DD-PBE0 on HSE06 geometries gives the Au–C complex (Au<sub>Si</sub>–C<sub>Si</sub>) in c-Si (charge -1, spin 1, about C3v symmetry, nucleus: Si with 4 Si at 2.36 to 2.37 Å, 5.97 Å from the atom with the most spin, mean of 6 alike) a N↑ − N↓ in the atom's Voronoi cell of 0.035 electrons. DD-PBE0 on HSE06 geometries predicts that the Si–O complex (Si<sub>Hf</sub>–O<sub>i</sub>) in monoclinic HfO<sub>2</sub> (P2<sub>1</sub>/c) (charge -1, spin 1/2, about C1 symmetry, nucleus: Hf with 8 O at 2.06 to 2.37 Å, 2.16 Å from the atom with the most spin) (remark: this charge is never the stable one) has a N↑ − N↓ in the atom's Voronoi cell of -0.009 electrons. PBEsol on HSE06 geometries gives a vacancy of Si next to interstitial H in 4H-SiC (P63mc) (4H polytype, charge -2, spin 1/2, on the quasi-cubic site of Si, about C1 symmetry, nucleus: Si with 4 C at 1.83 to 1.90 Å, 1.83 Å from the atom with the most spin, the higher in isotropic coupling's size of 2 such) a N↑ − N↓ in the atom's Voronoi cell of 0.006 electrons. PBEsol on HSE06 geometries gives a P-for-O substitution (P<sub>O</sub>) in InGaZnO<sub>4</sub> (P2/m) (Ga and Zn ordered in rows, charge 0, spin 1/2, on the O site with 2 Ga and 2 Zn at a mean 2.03 Å, about Cs symmetry, nucleus: P with 2 Ga at 2.21 Å and 2 Zn at 2.22 to 2.42 Å, part of the defect and with the most spin) (remark: this charge is never the stable one) a N↑ − N↓ in the atom's Voronoi cell of 0.488 electrons. PBEsol on HSE06 geometries predicts that the F–P complex (F<sub>O</sub>–P<sub>Si</sub>) in alpha-quartz SiO<sub>2</sub> (charge +1, spin 1/2, about C1 symmetry, nucleus: P with 3 O at 1.53 to 1.55 Å, part of the defect and with the most spin) (remark: this charge is never the stable one) has a N↑ − N↓ in the atom's Voronoi cell of 0.534 electrons. PBEsol on HSE06 geometries predicts that Au at an interstitial site (Au<sub>i</sub>) in beta-Si<sub>3</sub>N<sub>4</sub> (charge 0, spin 1/2, about C3h symmetry, nucleus: Si with 4 N at 1.72 to 1.75 Å, 3.09 Å from the atom with the most spin, mean of 6 alike) has a N↑ − N↓ in the atom's Voronoi cell of 0.003 electrons. PBEsol on HSE06 geometries gives interstitial H next to interstitial H in rutile TiO2 (P42/mnm) (charge 0, spin 1, about C1 symmetry, nucleus: Ti with 6 O at 1.98 to 2.04 Å, with the most spin) a N↑ − N↓ in the atom's Voronoi cell of 0.390 electrons.